Lu2Fe3Si5 (P4/mnc): calculated and measured properties

Band gap
- experiment: 0 eV (Sc2Fe3Si5 type, a metal, no gap)
- calculated, DFT-r2SCAN: 0.00 eV